Calculations on the gas-phase reaction GaF(OH)2 → Ga(OH)2 + F with a collision-limit estimate on r²SCAN-D4//PBE0-D3(BJ) (remark: not checked against measurements) yield an upper-bound log10 k(p→∞) at 200 °C, with k in s⁻¹ of -39.0, an upper-bound log10 k(p→∞) at 300 °C, with k in s⁻¹ of -29.3 and an upper-bound log10 k(p→∞) at 400 °C, with k in s⁻¹ of -22.4. Calculations on an In atom (bonded to 5 O; 3.84 Å from the defect) at an O vacancy (charge +2; the missing O was bonded to 2 In, 1 Ga and 1 Zn; nearest metals Zn at 2.1 Å, In at 2.5 Å, In at 2.5 Å, Ga at 2.7 Å and In at 3.5 Å) in amorphous In-Ga-Zn oxide (In:Ga:Zn = 3:1:1) with r2SCAN (remark: such values missed their lab check, which had only other elements; a learned potential made the glass; includes a lasting rearrangement of the glass) yield a quadrupole coupling constant C_Q of ¹¹⁵In of 140 MHz and a quadrupole asymmetry parameter η of 0.11. With r²SCAN-D4//ωB97X-D3(BJ), we obtain for NH2⁻ formation from Ge(NH2)4 by gas-phase DEA with loss of neutral Ge(NH2)3 (remark: not checked against measurements) an Eth (thermochemical, 0 K) of 2.92 eV. With r²SCAN+rVV10, we obtain for Pd_2 cluster on low-cristobalite SiO2(101) with 4.9 single silanol groups per square nanometre (minimum-energy piled-up or vertical arrangement) a minimum Pd-Pd interatomic distance in the cluster of 2.45 Å, a shortest interatomic distance to H in the surface of 2.21 Å, a sum of the Bader charges of the cluster atoms of 0.07 e, a ms of the cluster (Hirshfeld, net) of 1.7 Bohr magnetons and an E_adh, frozen free-cluster reference (positive = bound) of 1.04 eV. Calculations on orthorhombic Y11Ni4In9 (Cmmm, no. 65) (r2SCAN cell and atomic positions, with b > a > c) with r²SCAN with spin–orbit coupling + Boltzmann transport with a constant mean free path (remark: not checked against measurements) yield a three-axis-averaged transverse orbital Δρ/ρ(0) at Bℓ = 100 T nm (ℓ the mean free path) of 4.4 %, a three-axis-averaged transverse orbital Δρ/ρ(0) at Bℓ = 1000 T nm (ℓ the mean free path) of 100 %, a longitudinal orbital MR (three-axis average, field × mean free path = 100 T nm) of 1.8 % and a longitudinal orbital MR (three-axis average, field × mean free path = 1000 T nm) of 22 %. With PBE0-D3(BJ)/SMD//B3LYP-D4 with no outer waters and a literature proton hydration energy, we obtain for the aqueous equilibrium C6H15NO3 ⇌ C6H14NO3⁻ + H⁺ (ligand, in any protonation state: triethanolamine) (remark: the same calculation in ωB97M-V/SMD missed its lab check; the method's mean absolute error on like measurements is 3.8 log units) a dissociation constant (pKa, 25 °C) of 20.1. Calculations on HfI4 adsorbed on a full inhibitor layer of butylphosphonic acid (bound by BuPO3H2 → PC4H10O3* + ½ H2; 5.7 per nm²), less one molecule per cell, on Ru(0001) (clean surface) (1.57 nm² surface unit cell) with r²SCAN+rVV10 (remark: the reference layer relaxed to a lower form) yield a shortest distance from the molecule's Hf to an inhibitor's H of 3.26 Å, a precursor Hf height above the top non-hydrogen atom of the undisturbed layer of 2.5 Å and a net charge of the adsorbed molecule by Bader charge analysis of -0.08 e. With r2SCAN, we obtain for an O atom (bonded to 2 In and 2 Zn; 2.93 Å from the defect) at interstitial H (charge -1; as H on metal; nearest metals Zn at 1.7 Å, Zn at 1.8 Å, In at 2.8 Å, Zn at 2.9 Å and Zn at 3.1 Å) in amorphous InZnO_x (In/Zn = 1/1) (remark: not checked against measurements; a learned potential made the glass; usually not the lowest form at this charge; without the cell's charged background, about 0.2 eV higher per unit of positive charge; with the core hole its sign may differ) an initial-state O 1s binding energy relative to the average for oxygen in the defect-free film of -0.02 eV and an initial-state ΔBE(O 1s) vs. the same atom without the defect of -0.12 eV. With r²SCAN+rVV10, we obtain for a 5-layer stack of WS2 in AbA BcB CbC BaB AcA stacking (sites lettered from the bottom, anions in capitals) (remark: not checked against measurements) a theoretical E_gap of 1.23 eV. Calculations on the reaction SiHF* → SiF* + H* on Ru/Si-terminated CsCl-type RuSi(110) with rev-vdW-DF2 (remark: not checked against measurements) yield a reaction energy E_rxn, non-interacting separate adsorbates of 0.00 eV. Calculations on an In atom (with a share of the trapped electrons; neighbours O at 2.18, 2.19, 2.20 and 2.22 Å; nearest metal In at 2.85 Å; 2.13 Å from the defect) at an O vacancy holding one H (charge -1; as H on metal; the missing O was bonded to 2 In and 1 Ga; nearest metals In at 1.9 Å, Ga at 1.9 Å, In at 2.1 Å, Zn at 3.9 Å and Zn at 3.9 Å) in InGaZnO4 in a low-density amorphous state at 5.53 g/cm³ with r2SCAN (remark: such values missed their lab check, which had only other elements; a learned potential made the glass; metals trap two of the electrons, and in HSE06 such forms are almost never as stable as charge +1) yield a quadrupole coupling constant C_Q of ¹¹⁵In of -235 MHz and a quadrupole asymmetry parameter η of 0.88. With rev-vdW-DF2 on r²SCAN+rVV10 geometries, we obtain for one CO molecule in a-SiO2 (1 OH per 6 Si, Si36O75H6 supercell) (remark: not checked against measurements; the glass is a bond-switching model; in some cells one of the path's saddles is unconfirmed, so the barrier may be too low, or what the saddle joins is unconfirmed, or the top is approximate, as no saddle converged) an activation energy for permeation, from the gas phase to the top of the easiest path through the glass (median of 5 cells) of 0.63 eV and a median migration energy Em of 5 model cells (deepest site to the peak of the lowest-barrier path across the glass) of 0.89 eV. With PBE0-D3(BJ)//ωB97X-D3(BJ), we obtain for the gas-phase ion-pair formation e⁻ + SiCl3Br → SiCl2Br⁺ + Cl⁻ + e⁻ (remark: not checked against measurements) an Eth (thermochemical, 0 K) of 8.83 eV. With r²SCAN+rVV10, we obtain for antipolar orthorhombic (Pbca) ZrO2 with La on 6.25% of the cation sites, compensating vacancies on 1.56% of the O sites and uncompensated vacancies on 1.56% of the O sites (stress-free, one quasi-random Zr30La2O62 cell) (remark: not checked against measurements) a shortest pseudocubic lattice parameter of 5.052 Å, a median of the three pseudocubic lattice parameters of 5.122 Å and a long-axis lattice parameter of the pseudocubic cell of 5.285 Å. Calculations on V_O near the Al2O3/GaN(0001) interface (4.8 Å into the amorphous Al2O3 from interface 1, the Ga face, (0001), of GaN against Al2O3, total charge +1, reaction: H in the O vacancy → the vacancy + H on a nearby anion) with r²SCAN + transition-state theory with a kT/h prefactor (remark: one path at one site in one model; not checked against measurements) yield a lg(kf/s⁻¹), ZPE-corrected, at 125 °C of -12.1, a lg(kf/s⁻¹), ZPE-corrected, at 400 °C of -1.6, a log10 of the ZPE-corrected reverse rate constant in s⁻¹ at 125 °C of 0.8 and a log10 of the ZPE-corrected reverse rate constant in s⁻¹ at 400 °C of 6.0. Calculations on Ge-O bond breaking by H2O in the water-solvated Ge(OH)3-OGe(OH)3 cluster model of GeO2 (+3 explicit H2O, pure H2O, associative) with PBE0-D3(BJ)/SMD//B3LYP-D4 (remark: this method missed its lab check) yield a G(reactant complex) − G(separated reactants) at 25 °C of -4.2 kJ/mol, a relative free energy ΔG of the adduct IM1 at 25 °C (separated reactants taken as zero) of 30.8 kJ/mol, a relative Gibbs energy of the adduct INT2 (25 °C, separated reactants as zero) of 44.8 kJ/mol, an Int3 adduct free energy vs. free reactants (25 °C) of 31.9 kJ/mol, a Gibbs free energy of the fourth transition state (Ge-O bond cleavage) relative to the separated reactants at 25 °C of 32.9 kJ/mol and a G(product complex) − G(separated reactants) at 25 °C of 3.9 kJ/mol.